compound, space group, case, theory, remark, result
ZnO (zinc oxide), -, Li substituting for Zn, r²SCAN, -, "r_min(Li–O), charge state q = 0 1.90 Å; displacement of Li from the lattice site in charge state 0 0.20 Å"
cubic Y2O3, -, Li in an interstitial position, r²SCAN, this charge state isn't settled, "r_min(Li–O), charge state q = -1 1.81 Å"
c-In2O3, -, "Li substituting for In, 24d Wyckoff site with 6 oxygen neighbors, average site–O distance 2.19 Å", r²SCAN, this charge state isn't settled, "r_min(Li–O), charge state q = +2 1.91 Å; displacement of Li from the lattice site in charge state +2 0.55 Å; r_min(Li–O), charge state q = +1 2.02 Å; displacement of Li from the lattice site in charge state +1 0.37 Å"
wurtzite BeO, -, Li in an interstitial position, DD-RSH-CAM, -, "r_min(Li–O), charge state q = +1 1.77 Å; r_min(Li–O), charge state q = 0 1.78 Å"
HfO2, Pca21, Li on Hf's site, DD-RSH-CAM, this charge state isn't settled, "r_min(Li–O), charge state q = +3 1.78 Å; displacement of Li from the lattice site in charge state +3 0.63 Å"
ZnInGaO4 (zinc indium gallium oxide), R3m, Li substituting for In, DD-RSH-CAM, this charge state isn't settled, "r_min(Li–O), charge state q = -2 2.24 Å; displacement of Li from the lattice site in charge state -2 0.07 Å"
B-Ta2O5, C2/c, interstitial Li, DD-RSH-CAM, this charge state isn't settled, "r_min(Li–O), charge state q = +1 1.96 Å; r_min(Li–O), charge state q = 0 1.93 Å"
A-La2O3, -, Li in an interstitial position, DD-RSH-CAM, -, "r_min(Li–O), charge state q = 0 2.27 Å"
anatase TiO2, I41/amd, Li in an interstitial position, HSE06, -, "r_min(Li–O), charge state q = +1 1.87 Å"
alpha-Al2O3, -, Li substituting for Al, r²SCAN, -, "r_min(Li–O), charge state q = -1 1.83 Å; displacement of Li from the lattice site in charge state -1 0.26 Å"
alpha-quartz GeO2, P3121, interstitial Li, HSE06, -, "r_min(Li–O), charge state q = +1 1.96 Å"
cubic Sc2O3, Ia-3, interstitial Li, r²SCAN, this charge state isn't settled, "r_min(Li–O), charge state q = -1 2.00 Å; r_min(Li–O), charge state q = -2 1.93 Å; r_min(Li–O), charge state q = -3 1.91 Å"
t-ZrO2, -, Li substituting for Zr, DD-RSH-CAM, this charge state isn't settled, "r_min(Li–O), charge state q = +3 1.80 Å; displacement of Li from the lattice site in charge state +3 0.71 Å"
ceria (CeO2), Fm-3m, Li in an interstitial position, DD-RSH-CAM, this charge state isn't settled, "r_min(Li–O), charge state q = +1 2.29 Å; r_min(Li–O), charge state q = 0 2.31 Å"
β-Ga2O3, C2/m, "Li on Ga's site, on the 4i site with 4 O neighbours at a mean 1.85 Å", r²SCAN, this charge state isn't settled, "r_min(Li–O), charge state q = +4 1.86 Å; displacement of Li from the lattice site in charge state +4 1.27 Å; r_min(Li–O), charge state q = +3 1.77 Å; displacement of Li from the lattice site in charge state +3 1.32 Å; r_min(Li–O), charge state q = +2 1.80 Å; displacement of Li from the lattice site in charge state +2 1.26 Å"